First-principles data

r2SCAN on r2SCAN+rVV10 geometries predicts that a C atom (in C8H20HfN2; bonded to 2 H, N and C; C-N 1.47 Å, C-C 1.53 Å; one of 3 alike) of the adsorbed product of the step O-Hf(NEt2)3* + H → O-Hf(NEt2)2* + HNEt2 (earlier: Hf(NEt2)4 binds at O-H and loses NEt2 as HNEt2) on α-cristobalite SiO2(101) with 4.9 single silanols per nm² (coverage 0.61 per nm²) (remark: the product may have lower forms) has an initial-state Bader charge of C (no core hole) of 0.37 e, a final-state Bader charge of C, including the core-hole charge of -0.72 e, a core-hole-induced increase in the adsorbate's Bader electron count (overestimates CT) of 0.08 and a difference between the highest and lowest initial-state C 1s shifts of like atoms of 0.12 eV.
DFT (PBEsol) predicts that diffusion of the pair of substitutional C and a vacancy on Si sites along the (114)[1-10] symmetric tilt grain boundary in C11b WSi2 (remark: not checked against measurements) has a ΔE_seg (reference: same defect in bulk WSi2, negative = segregation favored) of -3.19 eV.
HSE06 on r2SCAN geometries predicts that an O atom (bonded to 2 In and 1 Ga; to 3 In and 1 Ga without the defect; 1.74 Å from the defect) at interstitial H (charge +1; as a hydroxyl; nearest metals Ga at 2.2 Å, Ga at 2.5 Å, In at 2.7 Å, In at 2.8 Å and Ga at 2.8 Å) in amorphous In-Ga-O with In:Ga = 2:1 (remark: such values missed their lab check; a learned potential made the glass) has a ¹⁷O quadrupole coupling constant (C_Q) of 4.15 MHz.
DFT (PBEsol) predicts that a single indium atom supported on bare m-ZrO2(-111) (remark: the same calculation in r2SCAN+rVV10 missed its lab check on barriers) has a hopping barrier along the easiest diffusion direction of 0.380 eV and an adatom migration barrier for hopping in the second most favourable direction of 0.477 eV.